r2SCAN+rVV10 gives Al6Sb4Te3(100) in #44 a surface energy of 0.65 J/m².

r2SCAN meta-GGA predicts that a (20-21)-oriented surface of Ca-Mg-Bi compound CaMg2Bi2 in #164 has a surface energy of 0.54 J/m².

r2SCAN meta-GGA gives Zr6ON2(012) in #58 a surface energy of 2.18 J/m².

r2SCAN meta-GGA predicts that a (01-12)-oriented surface of nickel palladium oxide (Ni3PdO8) in #166 (no spin) (remark: may be polar) has a surface energy of 1.51 J/m².

r2SCAN meta-GGA gives a (11-20)-oriented surface of aluminum tungsten oxide (Al2WO6) in #192 a surface energy of 0.63 J/m².

r2SCAN meta-GGA gives YSbO4(12-1) in #15 a surface energy of 1.02 J/m².

r2SCAN+rVV10 gives Ag3Sn3Ge2P6(100) in #217 a surface energy of 1.08 J/m².

r2SCAN meta-GGA gives ordered PbZr0.5Ti0.5O3(001) in #107 a surface energy of 0.75 J/m².

r2SCAN meta-GGA gives the (132) surface of Y3Ni3InSb2 in Imm2 (no spin) a surface energy of 1.20 J/m².

r2SCAN meta-GGA predicts that the (110) surface of PdZn3 in I4/mmm has a surface energy of 1.33 J/m².

r2SCAN meta-GGA predicts that a (110)-oriented surface of Cs2WO3(TeO3) in #198 has a surface energy of 0.24 J/m².

r2SCAN meta-GGA gives the (501) surface of Si2ON2 in Imm2 a surface energy of 2.45 J/m².

r2SCAN meta-GGA gives a (01-12)-oriented surface of magnesium zirconium nitride (MgZr2N3) in #164 a surface energy of 1.38 J/m².

DFT (PBEsol) gives the (211) surface of PaAu2Sn in Fm-3m a surface energy of 1.18 J/m².

r2SCAN meta-GGA predicts that a (201)-oriented surface of indium tin tantalum oxide (InSnTaO6) in #102 has a surface energy of 1.48 J/m².

r2SCAN meta-GGA predicts that a (113)-oriented surface of Ti-W compound TiW7 in #123 has a surface energy of 3.68 J/m².

r2SCAN meta-GGA gives a (001)-oriented surface of titanium tin oxide (Ti3SnO8) in #71 a surface energy of 0.71 J/m².

r2SCAN meta-GGA gives WSiC2(20-21) in #186 a surface energy of 2.42 J/m².

r2SCAN meta-GGA predicts that a (110)-oriented surface of Ta-Zn-Ga compound TaZn2Ga in #123 has a surface energy of 1.87 J/m².

r2SCAN meta-GGA predicts that a (0001)-oriented surface of bismuth magnesium oxide (BiMgO3) in #146 has a surface energy of 0.58 J/m².

r2SCAN meta-GGA gives Y3Zn2Al2Ge4As(01-18) in #160 a surface energy of 0.73 J/m².

r2SCAN+rVV10 predicts that a (01-12)-oriented surface of Sm-Bi compound SmBi8 in #164 has a surface energy of 0.42 J/m².

r2SCAN meta-GGA gives a (11-28)-oriented surface of hafnium tantalum phosphide (HfTaP2) in #194 a surface energy of 1.04 J/m².

r2SCAN meta-GGA gives a (102)-oriented surface of zirconium tantalum boride (ZrTaB4) in #71 a surface energy of 2.37 J/m².